Simulation summary

PBEsol on HSE06 geometries gives C_O–Ta_Hf in m-hafnium(IV) oxide (charge 0, spin 1/2, on the O site with 4 Hf at a mean 2.20 Å, about C1 symmetry, nucleus: Ta with 6 O at 1.96 to 2.26 Å and 1 C at 2.03 Å, part of the defect, 2.03 Å from the atom with the most spin) (remark: transition-metal guests' couplings missed their lab check; this charge is never the stable one; the PAW potential made test molecules' isotropic parts too large; the isotropic part lacks core polarization) an A_iso(¹⁸¹Ta) of -59.1 MHz. HSE06-D3(BJ)//r²SCAN+rVV10 gives the ligand transfer F* + BCl3 → Cl* + BFCl2, which hands Cl to a top Al atom (originally bonded to 6 F) on alpha-AlF₃ (011̄2), 6-fold coordinated site (1.92 nm² cell) (remark: r2SCAN+rVV10 missed its lab check on barriers; a lower path may exist; a more strongly bound state lies off this path) an effective barrier including desorption, defined as the largest rise from any state to a later state of 0.81 eV. r²SCAN + Landauer transport predicts that Ta_Al substitutional defect at the θ-CuAl₂ (211) twin interface (2.71 solute atoms per nm²) (remark: this method missed its lab check on pure metals' clean boundaries; may include another fault beside the boundary; the solute changed the boundary's structure; may not be converged) has a solute-induced increase in specific grain boundary resistance of 0.317 fΩ m², an area-specific resistance of 1.23 fΩ m², a ⟨R⟩, average electron reflection probability of 53.9 % and a specific Landauer conductance (per unit area) of 0.4379 ×10¹⁵ S/m². r²SCAN+rVV10 predicts that Ir(111) + 15.7 O/nm² (adsorbed on the bare surface) (0.76 nm² cell) (remark: a rebuilt layer, which a real surface needn't reach; from a provisional projection) has an avg. ICOHP (Ir–Ir back bonds, intact), before modification, surface Ir binding 2 added O of -1.53 eV and a mean ICOHP of remaining iridium–iridium back bonds after the modification at surface Ir attached to 2 added O of -1.36 eV.